MgCd2PbO4 in Amm2
functional: SCAN
theoretical band gap: 1.19 eV

Sn2TiS4Se2 in P3m1
functional: HSEsol
theoretical band gap: 0.75 eV